With HSEsol, we obtain for a Sb substitutional on Cd (SbCd) in CdZnS2 [P3m1, No. 156] (11.1% Sb) (remark: doubtful) a calculated widest gap in the density of states around E_F of 1.958 eV and a total magnetization of the cell of 1 μB.
Calculations on S substituting for P in Sr3BPO3 [P63/mmc] (12.5% S) with RPBE (remark: doubtful) yield a total magnetization of the cell of 0.004 μB and a maximum local spin moment of 0.000 μB.
With MACE-MPA-0 (machine-learned potential), we obtain for AlInGa6N8 [P1, No. 1] a volume per atom of 12 A^3/atom.
Calculations on a LiAgF2(10-10) slab [R-3m, No. 166] (4.3 Å film) with PBEsol yield an electron affinity (EA) of 4.3 eV.
Calculations on a VBC(11-20) slab [P-6m2, No. 187] (4.1 Å film) with PBE (remark: doubtful: it includes the strain energy of another functional's geometry) yield a surface energy per unit area of 1.6 J/m2.
Calculations on a Se substitutional on Cl (SeCl) in lithium chloride [Immm, No. 71] (under +1.5% of biaxial strain in the (110) plane, 1 in 27) with r2SCAN+rVV10 yield a total magnetization of the cell of 1 μB and a maximum local spin moment of 0.491 μB.
With PBE0, we obtain for an InGa2PAs2(11-20) slab [P3m1, No. 156] (10.3 Å film) a calculated minimum vertical band gap of 2.289 eV.
Calculations on a Ga substitutional on Ni (GaNi) in Cs2NiO2 [I4/mmm, No. 139] (1 in 5) with LDA yield a total magnetization of the cell of 7 μB and a maximum local spin moment of 1.052 μB.
Calculations on a Pt substitutional on Cu (PtCu) in MoSi2-type Hf2Cu (under -0.8% of biaxial strain in the (001) plane, 1 in 9) with vdW-DF-cx yield an average DOS within approximately ±0.4 eV of the Fermi level of 0.556 states/eV per atom.
With PBE, we obtain for a neutral vacancy on the Sn sublattice (VSn) (next to 2 Si and 2 Sn) in Si3GeSn2 [Imm2, No. 44] (30-atom cell) an average outward relaxation of the first-neighbor shell around the defect of -0.446 angstrom and a max. displacement of host atoms of 0.568 angstrom.
Calculations on Si4CSn3 [Pmm2, No. 25] with GFN1-xTB (tight binding) yield a volume per atom of 21 A^3/atom.
With MACE-MPA-0 (machine-learned potential), we obtain for neutral antisite Zn on the Sn sublattice (ZnSn) in normal spinel zinc orthostannate (28-atom cell, from the pure elements) a formation enthalpy of 2.6 eV.